DFT results

α-cristobalite SiO2(101) with 4.9 single silanols per nm², reaction O-AlMe(OiPr)* + H → O-Al(OiPr)(CH2)* + H2 (hydrogen abstraction by a radical; following O-H* + AlMe2(OiPr) → O-AlMe(OiPr)* + CH4; the grafted Al is bonded to one O and one OH of the surface), 1.63 nm² cell
functional: RPBE//r2SCAN+rVV10
remark: not checked against measurements
forward reaction barrier from the adsorbed state: 0.15 eV
ΔE‡ measured from the infinitely separated reactants: 0.23 eV
activation energy of the reverse reaction starting from the adsorbed products: 0.39 eV
overall energy barrier including desorption (largest rise from any state to a later one): 0.23 eV

AgCd (Pm-3m)
functional: DFT (PBEsol)
remark: not checked against measurements; the lattice has imaginary phonons at 295 K in one or more functionals
ballistic-limit conductance per cross-sectional area, current crossing the (001) plane: 0.847 ×10¹⁵ S/m²
ballistic-limit conductance per cross-sectional area, current crossing the (110) plane: 0.820 ×10¹⁵ S/m²
ballistic-limit conductance per cross-sectional area, current crossing the (111) plane: 0.869 ×10¹⁵ S/m²
mean ballistic G/A, averaged over all planes: 0.842 ×10¹⁵ S/m²